compound	symmetry	case	theory	result	measured
GaRh3O6	R3	temperature: 300	DFT-r2SCAN	phonon thermal conductivity along the c axis at room temperature from r2SCAN Boltzmann transport calculations 29.47 W/(m K)	-
Li2SiO3	Cmc21	-	DFT-r2SCAN	CV per unit volume at 298 K (r²SCAN, harmonic) 2.76 MJ/(m³·K)	-
ordered Mg0.5Cd0.5	Pm-3m	-	DFT-r2SCAN	enthalpy of formation -0.1 eV atom⁻¹	MgCd (B19, Pmma): formation enthalpy = -16.3 kJ/mol
ordered Hg0.5Zn0.5Se	I-42d	-	r2SCAN+rVV10	density ρ 6.92 g cm⁻³; E_hull (compound itself excluded from the hull) 17 meV per atom; cohesive energy of the solid 2.48 eV atom⁻¹	-
NaHg5	P6/mmm	-	DFT-r2SCAN	shear modulus G 3 GPa; tensile modulus 8 GPa	-
Ga4Si	I4/m	-	DFT-r2SCAN	enthalpy of formation 0.3 eV atom⁻¹	-
Ti2AlC MAX phase	P63/mmc	spin-orbit: if heavy	DFT-r2SCAN	r2SCAN resistivity of a square wire of width 8 nm at room temperature, including any spin-orbit correction 16.8 micro-ohm cm	-
BeGaB	F-43m	temperature: 300, mass of: Be, mass: 1.0	Boltzmann equation in the hybrid HSE06, with Be's mass set to 1	HSE06 Boltzmann-transport mean phonon thermal conductivity at room temperature with mass substitution on one element 56.43 W/(m K); phonon thermal conductivity κph in the best heat-conducting direction at room temperature from HSE06 Boltzmann transport, with the mass of one atomic species altered 56.43 W/(m K); lattice thermal conductivity along the least conductive direction at room temperature (BTE, HSE06, atomic mass of one element changed) 56.43 W/(m K); ratio of maximum to minimum directional lattice thermal conductivity at room temperature from the Boltzmann transport equation with HSE06 and a modified atomic mass for one element 1.00; directionally averaged lattice thermal conductivity of the isotopically pure crystal at room temperature from the Boltzmann transport equation using HSE06, with an altered atomic mass for one element 78.59 W/(m K); mean relative phonon linewidth at room temperature (BTE, HSE06, one element's mass changed) 0.90 %	-